DFT results

a-In–Ga–Zn–O with cation ratio In:Ga:Zn = 1:2:1, O atom (neighbours Ga at 1.85 Å (which has 4 O), Zn at 1.91 Å (4 O), In at 2.18 Å (6 O)), defect-free, quenched sample 8, 1 eV broadening, energy scale calibrated to ZnO's measured peak / LAK with a full core hole on r2SCAN geometries (remark: such values missed their lab check; a learned potential made the glass) / rising-edge energy at 0.25 Mb in the O K-edge absorption spectrum: 532.03 eV / O K-edge XAS centroid (528–548 eV): 538.13 eV / energy of the 1st of 3 peaks in the oxygen K-edge X-ray absorption spectrum: 534.5 eV / O K-edge absorption peak energy (2nd of 3 peaks): 537.5 eV / O K-edge XAS peak energy E_peak (3rd of 3): 541.0 eV